formula	symmetry	method	inverse range of the screening [Å⁻¹]
Sr₃SnSe₄	R3m	a fit to the RPA's screening (on r²SCAN's bands)	1.17
InCl	Cmcm	a fit to the RPA's screening (on r²SCAN's bands)	1.17
rhombohedral LaGaO3	R-3c	a fit to the RPA's screening (on r²SCAN's bands)	1.50
CsSiBS4	I-4	a fit to the RPA's screening (on r²SCAN's bands)	1.22
LiCd₂AlS₄	I-4	a fit to the RPA's screening (on r²SCAN's bands)	1.24
RbBaAgC₄	I4mm	a fit to the RPA's screening (on r²SCAN's bands)	1.20
Ba₂Sr₂Bi₂O₉	P-3m1	a fit to the RPA's screening (on r²SCAN's bands)	1.34
Zn3H2Cl4	Fdd2	a fit to the RPA's screening (on r²SCAN's bands)	1.19